{"formula": "Ag2CdSiSe2S2", "sg": "C2, #5", "xc": "DFT (r2SCAN)", "bulk modulus [GPa]": 56}
{"formula": "La4NiPt3", "sg": "Pmm2, #25", "xc": "DFT (r2SCAN)", "bulk modulus [GPa]": 81}
{"formula": "Ca3Ga3Al2", "sg": "Cmcm, #63", "xc": "DFT (r2SCAN)", "bulk modulus [GPa]": 52}
{"formula": "Fe4NiRh3", "sg": "I4/mmm, #139", "xc": "DFT (r2SCAN)", "bulk modulus [GPa]": 205}
{"formula": "Ni2In2Ga", "sg": "Immm, #71", "xc": "DFT (r2SCAN)", "bulk modulus [GPa]": 115}
{"formula": "Sc2TeS", "sg": "P63/mmc", "xc": "DFT (r2SCAN)", "bulk modulus [GPa]": 87}
{"formula": "Ba2Ag3InAl4", "sg": "P-4m2", "xc": "DFT (r2SCAN)", "bulk modulus [GPa]": 55}
{"formula": "Mg3Ga2Al2", "sg": "Immm, #71", "xc": "DFT (r2SCAN)", "bulk modulus [GPa]": 59}